Simulation summary

ordered Mg0.75Hg0.25Se (No. 215) was studied in PET-OMAD-S (machine-learned potential), where its vL (polycrystal) equals 3.713 km s⁻¹, its transverse sound velocity vt of the polycrystalline aggregate equals 1.636 km s⁻¹ and its ΘD (elastic) equals 183.8 K.
LaYRu2Ge2Si4 (Amm2) was studied in hybrid DFT (HSE06), where its vL (polycrystal) equals 5.655 km s⁻¹, its transverse sound velocity vt of the polycrystalline aggregate equals 3.050 km s⁻¹ and its ΘD (elastic) equals 387.2 K.
Zn2PbGeP4 (I-4) was studied in DFT (PBEsol), where its vL (polycrystal) equals 4.977 km s⁻¹, its transverse sound velocity vt of the polycrystalline aggregate equals 2.825 km s⁻¹ and its ΘD (elastic) equals 336.2 K.
Li6SbO5I (No. 216) was studied in SevenNet-l3i5 (machine-learned potential), where its vL (polycrystal) equals 4.977 km s⁻¹, its transverse sound velocity vt of the polycrystalline aggregate equals 2.788 km s⁻¹ and its ΘD (elastic) equals 388.5 K.
IrRuNbMg (No. 216) was studied in PET-OMAD-S (machine-learned potential), where its vL (polycrystal) equals 5.566 km s⁻¹, its transverse sound velocity vt of the polycrystalline aggregate equals 3.061 km s⁻¹ and its ΘD (elastic) equals 412.1 K.
Within PET-OMAD-S (machine-learned potential), PtMgSi (No. 216) is found to have a vL (polycrystal) of 4.384 km s⁻¹, a transverse sound velocity vt of the polycrystalline aggregate of 1.832 km s⁻¹ and a ΘD (elastic) of 238.5 K.
Cd4Mg2SeSTe4 (No. 8) was studied in DFT (PBEsol), where its vL (polycrystal) equals 3.501 km s⁻¹, its transverse sound velocity vt of the polycrystalline aggregate equals 1.689 km s⁻¹ and its ΘD (elastic) equals 180.2 K.
Within PET-MAD-S 1.6 (machine-learned potential), CaYAgZn (F-43m) is found to have a vL (polycrystal) of 4.145 km s⁻¹, a transverse sound velocity vt of the polycrystalline aggregate of 2.373 km s⁻¹ and a ΘD (elastic) of 272.9 K.
Within hybrid DFT (HSE06), Sc3LaS4 (No. 221) is found to have a vL (polycrystal) of 6.095 km s⁻¹, a transverse sound velocity vt of the polycrystalline aggregate of 3.215 km s⁻¹ and a ΘD (elastic) of 395.2 K.
AuLaNaSb (No. 216) was studied in PET-OMat-S (machine-learned potential), where its vL (polycrystal) equals 3.080 km s⁻¹, its transverse sound velocity vt of the polycrystalline aggregate equals 1.558 km s⁻¹ and its ΘD (elastic) equals 173.0 K.
VSi (No. 198) was studied in PET-OMAD-S (machine-learned potential), where its vL (polycrystal) equals 7.254 km s⁻¹, its transverse sound velocity vt of the polycrystalline aggregate equals 3.622 km s⁻¹ and its ΘD (elastic) equals 515.1 K.
ScLa3S (No. 221) was studied in PET-OMat-S (machine-learned potential), where its vL (polycrystal) equals 3.961 km s⁻¹, its transverse sound velocity vt of the polycrystalline aggregate equals 2.205 km s⁻¹ and its ΘD (elastic) equals 225.1 K.
Within DFT (PBEsol), ordered Y3ZnAl1.5In0.5 (No. 107) is found to have a vL (polycrystal) of 4.827 km s⁻¹, a transverse sound velocity vt of the polycrystalline aggregate of 2.767 km s⁻¹ and a ΘD (elastic) of 322.3 K.
RuCoIr8 (No. 83) was studied in DFT (PBEsol), where its vL (polycrystal) equals 5.743 km s⁻¹, its transverse sound velocity vt of the polycrystalline aggregate equals 3.353 km s⁻¹ and its ΘD (elastic) equals 463.6 K.
AlAuSeS (No. 2) was studied in DFT (PBEsol), where its vL (polycrystal) equals 4.095 km s⁻¹, its transverse sound velocity vt of the polycrystalline aggregate equals 2.142 km s⁻¹ and its ΘD (elastic) equals 262.6 K.
Within DFT (PBEsol), VTiZrO (No. 71) is found to have a vL (polycrystal) of 6.054 km s⁻¹, a transverse sound velocity vt of the polycrystalline aggregate of 2.643 km s⁻¹ and a ΘD (elastic) of 372.0 K.